Calculated properties

[HSE06, intrinsic part, bands filled at 300 K] Bi4Te (P-3m1): intrinsic spin Hall conductivity calculated with HSE06 = 773 ħ/e S/cm, HSE06 spin Hall conductivity with spin polarization parallel to the spin current = 207 ħ/e S/cm
[HSE06, intrinsic part, bands filled at 300 K] MgPtGe (F-43m): intrinsic spin Hall conductivity calculated with HSE06 = 345 ħ/e S/cm, HSE06 spin Hall conductivity with spin polarization parallel to the spin current = 0 ħ/e S/cm
[HSE06, intrinsic part, bands filled at 300 K] Pa2AlGe5 (P4/mmm): intrinsic spin Hall conductivity calculated with HSE06 = -558 ħ/e S/cm, HSE06 spin Hall conductivity with spin polarization parallel to the spin current = 93 ħ/e S/cm
[HSE06, intrinsic part, bands filled at 300 K] OsGeSi (P4mm): intrinsic spin Hall conductivity calculated with HSE06 = 491 ħ/e S/cm, HSE06 spin Hall conductivity with spin polarization parallel to the spin current = 230 ħ/e S/cm